Computed values

A Ga atom (neighbours O at 1.88, 1.89, 1.92, 1.98 and 2.08 Å; nearest metal Zn at 2.87 Å) in amorphous InGaZnO4 cooled from the melt at 3 K/ps (defect-free quenched configuration #1) was studied in r2SCAN ΔSCF (remark: not checked against measurements; a learned potential made the glass), where its Ga 2p binding energy relative to the average for gallium in the defect-free film equals 0.03 eV.